| compound | system | theory | remark | Δ$_{sub}$S at 298 K and 1 bar [J/(mol K)] |
|---|---|---|---|---|
| solid In(C8H18PS2)3 (C8H18PS2 has SMILES CC(C)CP(=S)([S-])CC(C)C) | molecular solid, space group: R-3, formula units per primitive cell: 2 | rev-vdW-DF2 | this method missed its lab check on differences between like compounds; probably too high, as the crystal has no thermal expansion or disorder | 287 |
| solid Os3(CO)10ClH | molecular crystal, space group P-1, 2 formula units per primitive cell | rev-vdW-DF2 | this method missed its lab check on differences between like compounds; probably too high, as the crystal has no thermal expansion or disorder | 250 |
| solid Tl(C12H28NP2S2) (C12H28NP2S2 has SMILES CC(C)P(=S)(N=P([S-])(C(C)C)C(C)C)C(C)C) | molecular solid, space group: P-1, formula units per primitive cell: 2 | rev-vdW-DF2 | this method missed its lab check on differences between like compounds; probably too high, as the crystal has no thermal expansion or disorder; the crystal's vibrations may need more k-points | 249 |